formula, symmetry, system, method, remark, result
Zr4NiSi4, "C2/m, no. 12", "neutral V_Si center (10-fold site), supercell of 27 atoms", r2SCAN meta-GGA, -, mean outward shift of the defect site's first shell of neighbours -0.007 Å; largest shift of a host atom 0.071 Å
Ge2Si3C2, "R3m, no. 160", "As_Ge center (site 1 of 4), substituted fraction x = 1/12", r2SCAN meta-GGA, -, density of states within about 0.4 eV of the Fermi level 0.141 states/eV per atom
HfNb2C3, "P-3m1, no. 164", "Mo_Nb center, substituted fraction x = 1/8", r2SCAN meta-GGA, -, density of states within about 0.4 eV of the Fermi level 0.282 states/eV per atom
ordered HfS1.2Te0.8, "P3m1, no. 156", "Se_S center (site 2 of 6), substituted fraction x = 1/18", rev-vdW-DF2, -, substitution energy 0.52 eV
Zr4ZnGaC2, "P-6m2, no. 187", -, HSE06 hybrid DFT, -, calculated band gap 0.00 eV
Ti2Ir3Sn2 (11-20), "R3m, no. 160", slab thickness = 11.0 Å, PET-OMat-S (machine-learned potential), -, surface energy 1.35 J/m²
Y3Sb2Se (11-20), "P-3m1, no. 164", slab thickness = 8.5 Å, N12, doubtful: it includes the strain energy of another functional's geometry, surface energy 0.96 J/m²
Mg3MnO4, "I4/mmm, no. 139", -, BEEF-vdW, not the ground state; doubtful: it includes the strain energy of another functional's geometry, formation energy -2.43 eV per atom
LiCaCoH6, -, "slab model of the (110) surface, slab thickness of about 9 Å", HSE06 hybrid DFT, -, electron affinity 2.22 eV
MnSnSb2O8 (010), "Cmmm, no. 65", slab thickness = 10.2 Å, HSE06 hybrid DFT, not the ground state, ionization potential 6.55 eV
M-carbon (C), "C2/m, no. 12", "neutral V_C center (site 4 of 4), supercell of 32 atoms", PBEsol+D3, -, net spin moment of the cell 2 μB; largest spin moment on one atom 0.536 μB
Sc2Te3 (010), "C2/c, no. 15", slab thickness = 6.1 Å, r2SCAN meta-GGA, -, ionization potential 5.10 eV
Co6Pd, I4/mmm, -, r2SCAN+rVV10, -, calculated band gap 0.00 eV
ZrPd2P2, "P-3m1, no. 164", "neutral C_i center, relative to the pure elements, supercell of 30 atoms", vdW-DF2, doubtful: it includes the strain energy of another functional's geometry, formation energy 3.23 eV
PbGe3, I-42d, -, DFT-LDA, -, density of states within about 0.4 eV of the Fermi level 0.118 states/eV per atom
B4PAs2Sb, "R3m, no. 160", "Ge_B center (next to 4 As), substituted fraction x = 1/16", PBEsol+D3, -, calculated gap between filled and empty levels 0.000 eV
Y2Rh2Zn (010), "C2/c, no. 15", slab thickness = 8.0 Å, DFT (PBEsol), -, surface energy 1.56 J/m²
AgCuIn2Te4, "I-42m, no. 121", -, DFT (PBEsol), -, calculated band gap 0.00 eV
Sn3GeSi2 (010), "Cm, no. 8", 8.5 Å film with H-terminated surfaces, rMS-RPBEl, -, calculated band gap 1.24 eV
LaPdNiGe2, "P4/nmm, no. 129", -, SevenNet-l3i5 (machine-learned potential), -, shear modulus (Hill average) 31.43 GPa; Young's modulus (Hill average) 86.26 GPa; elastic constant C11 150.4 GPa; elastic constant C12 77.30 GPa; elastic constant C13 101.8 GPa; elastic constant C33 159.7 GPa
D022 TaAl3, I4/mmm, "Pb substituting for Ta, 1 in 9", DFT (PBEsol), -, density of states within about 0.4 eV of the Fermi level 0.302 states/eV per atom
Co2Si-type Pd2Sn (010), -, slab thickness = 8.7 Å, r2SCAN meta-GGA, -, density of states within about 0.2 eV of the Fermi level 0.496 states/eV per atom
Sn2BiSbS5, "Cm, no. 8", -, mBJ, doubtful: the gap is so narrow that the bands may be inverted, hole mass (harmonic mean over directions) 0.286 m_e
Pb2TiSnO6, "R3, no. 146", "Al_Pb center (site 2 of 2), substituted fraction x = 1/8", r2SCAN meta-GGA, -, lattice constant a 5.298 Å; lattice constant c 20.17 Å
SrCa2Ga2, "I4/mmm, no. 139", -, r2SCAN meta-GGA, -, density of states within about 0.2 eV of the Fermi level 0.741 states/eV per atom
MgFe6Ge4 (0001), "R-3m, no. 166", slab thickness = 19.5 Å, DFT (PBEsol), -, density of states within about 0.2 eV of the Fermi level 0.883 states/eV per atom; spin polarisation near the Fermi level -42.99 %; largest spin moment on one atom 1.925 μB
Ga2GeSe, "I-42d, no. 122", -, DFT (PBEsol), -, formation energy -0.27 eV per atom
HgZnCdSSe2, "P1, no. 1", -, PET-OMat-S+D3(BJ) (machine-learned potential), -, volume 25.6 Å³ per atom
rock salt MgSe, "Fm-3m, no. 225", "Mn_Mg center, substituted fraction x = 1/27", MS1, doubtful: it includes the strain energy of another functional's geometry, substitution energy 1.36 eV
BaYAgSSe2, "Cmcm, no. 63", -, RS-DDH, -, calculated band gap 2.37 eV
Sc4PdCu2Ga, R-3m, -, r2SCAN+rVV10, -, density of states within about 0.2 eV of the Fermi level 0.677 states/eV per atom
TaW2Mo (110), "Fm-3m, no. 225", slab thickness = 6.7 Å, SOGGA, doubtful: it includes the strain energy of another functional's geometry, surface energy 3.62 J/m²